[B3LYP-D4/C-PCM] the third transition state in the aqueous cleavage of the Si-O bond of Si(OSiH3)F2-OSiH3 (a cluster model of SiO2) by H3PO4, 2 further explicit waters, etchant at 1 mol/L, associative path; at this point: Si-O breaks: Si–O distance to the leaving group = 2.338 Å, magnitude of the imaginary wavenumber = 147 cm⁻¹
[B3LYP-D4/C-PCM] first transition state in the aqueous cleavage of the Si-O bond of Si(C6H5)(OH)2-OSiH3 (a cluster model of a low-k film or a silane's monolayer) by HF with H3O⁺, 3 further explicit waters, etchant at 1 mol/L, its parts already together, associative path; at this point: Si-F forms and 2 H transfers: Si–O distance to the leaving group = 1.640 Å, magnitude of the imaginary wavenumber = 164 cm⁻¹, forming Si–F bond distance = 2.131 Å, forming bond–leaving group bond angle = 83 deg
[B3LYP-D4/C-PCM] the first transition state in the aqueous cleavage of the Si-O bond of Si(OH)2F-OSi(OH)3 (a cluster model of SiO2) by acid hydrolysis with H3O⁺, 2 further explicit waters, etchant at 1 mol/L, associative path; at this point: Si-O forms: Si–O distance to the leaving group = 1.622 Å, magnitude of the imaginary wavenumber = 144 cm⁻¹, forming Si–O bond distance = 2.242 Å, forming bond–leaving group bond angle = 82 deg
[B3LYP-D4/C-PCM] first intermediate in the aqueous cleavage of the Si-O bond of Si-OH at a corner of the cage Si4O6, whose other corners bear H (a cluster model of SiO2) by acid hydrolysis with H3O⁺, 3 further explicit waters, etchant at 1 mol/L, associative path; at this point: adduct: Si–O distance to the leaving group = 1.644 Å
[B3LYP-D4/C-PCM] first transition state in the aqueous cleavage of the Si-O bond of Si(CH3)2(OH)-OSi(OH)3 (a cluster model of a low-k organosilicate) by HO2⁻ (keeping its O-O bond), 3 further explicit waters, etchant at 1 mol/L, associative path; at this point: Si-O forms and H transfer: Si–O distance to the leaving group = 1.675 Å, magnitude of the imaginary wavenumber = 126 cm⁻¹, forming Si–O bond distance = 2.441 Å, forming bond–leaving group bond angle = 80 deg
[B3LYP-D4/C-PCM] the second transition state in the aqueous cleavage of the Si-O bond of Si(CH2CH2CF3)(OH)2-OSiH3 (a cluster model of a low-k film or a silane's monolayer) by H3PO4, 3 further explicit waters, etchant at 1 mol/L, associative path; at this point: Si-O breaks: Si–O distance to the leaving group = 2.221 Å, magnitude of the imaginary wavenumber = 51 cm⁻¹
[B3LYP-D4/C-PCM] third transition state in the aqueous cleavage of the Si-O bond of SiF3-OZr(OH)3 (a cluster model of a silicate of Zr) by water (helped by H3PO4), 3 further explicit waters, etchant at 1 mol/L, associative path; at this point: Si-O breaks: Si–O distance to the leaving group = 2.671 Å, magnitude of the imaginary wavenumber = 67 cm⁻¹
[B3LYP-D4/C-PCM] second transition state in the aqueous cleavage of the Si-O bond of Si(OH)3-OH by water, no further explicit waters, etchant at 1 mol/L, associative path; at this point: Si-O breaks and H transfer: Si–O distance to the leaving group = 1.905 Å, magnitude of the imaginary wavenumber = 1253 cm⁻¹